DFT results

At the r2SCAN+rVV10 level, RbCs2SbBr6 (P21/c, no. 14) shows a field gradient Vzz (Cs) of -3.17 ×10²¹ V/m², a field gradient's asymmetry (Cs) of 0.36, a quadrupole coupling size (Cs) of 0.263 MHz, a highest NQR line (Cs) of 0.056 MHz, a field gradient Vzz (Rb) of 1.45 ×10²¹ V/m² and a field gradient's asymmetry (Rb) of 0.84.
According to DFT (r2SCAN), Sn2Ni2Sr (C2/m, no. 12) has a field gradient Vzz (Sr) of -5.43 ×10²¹ V/m², a field gradient's asymmetry (Sr) of 0.14, a quadrupole coupling size (Sr) of 40.0 MHz, a highest NQR line (Sr) of 6.66 MHz, a field gradient Vzz (Ni) of 1.73 ×10²¹ V/m² and a field gradient's asymmetry (Ni) of 0.72.
At the DFT (r2SCAN) level, Zr3Te (P42/n, no. 86) shows a field gradient Vzz (Te) of 3.36 ×10²¹ V/m² and a field gradient's asymmetry (Te) of 0.92.
At the DFT (r2SCAN) level, Sn2PtTi8 (C2/m, no. 12) shows a field gradient Vzz (Sn) of 5.31 ×10²¹ V/m² and a field gradient's asymmetry (Sn) of 0.30.
At the DFT (r2SCAN) level, In2ZnAu4Ca (R-3m, no. 166) shows a field gradient Vzz (Ca) of 0.42 ×10²¹ V/m², a field gradient's asymmetry (Ca) of 0.00, a quadrupole coupling size (Ca) of 0.410 MHz, a highest NQR line (Ca) of 0.088 MHz, a field gradient Vzz (Zn) of 2.89 ×10²¹ V/m² and a field gradient's asymmetry (Zn) of 0.00.
At the DFT (r2SCAN) level, ZnIr2Rh (C2/m, no. 12) shows a field gradient Vzz (Rh) of 6.29 ×10²¹ V/m², a field gradient's asymmetry (Rh) of 0.76, a field gradient Vzz (Zn) of 3.32 ×10²¹ V/m², a field gradient's asymmetry (Zn) of 0.40, a quadrupole coupling size (Zn) of 9.80 MHz and a highest NQR line (Zn) of 2.85 MHz.
According to DFT (r2SCAN), Bi2PdMg8 (C2/m, no. 12) has a field gradient Vzz (Pd) of -4.66 ×10²¹ V/m², a field gradient's asymmetry (Pd) of 0.71, a quadrupole coupling size (Pd) of 74.4 MHz, a highest NQR line (Pd) of 20.6 MHz, a field gradient Vzz (Bi) of 12.1 ×10²¹ V/m² and a field gradient's asymmetry (Bi) of 0.46.
According to r2SCAN+U, In2PuCl6 (P21/c) has a field gradient Vzz (In) of -1.21 ×10²¹ V/m², a field gradient's asymmetry (In) of 0.71, a quadrupole coupling size (In) of 22.6 MHz and a highest NQR line (In) of 3.61 MHz.